In2 Mg1 Y4 (R-3m, No. 166) by r²SCAN => In NQCC (absolute value) 2.67 MHz, maximum indium nuclear quadrupole resonance (NQR) frequency 0.445 MHz
C1 Mg1 Sc2 Ti1 (P4/mmm, No. 123) by r²SCAN => ρ × λ (worst axis) 41.8 ×10⁻¹⁶ Ω m²
NaAgC5O5·2H2O (Pbcm) by r2SCAN+rVV10 shifted to the HSE06 gap => static refractive index n(0) 1.98, optical permittivity ε$_{opt}$ 3.94, optical constant n at 589 nm 2.21, zero-frequency electronic birefringence Δn(0) 0.598, birefringence (λ = 589 nm) 0.814, photon energy hν at the 1 per micron onset of direct absorption 2.76 eV
Ac3 Cu1 Ga2 O9 (P-3m1, No. 164) by r²SCAN => average electron effective mass 0.91 mₑ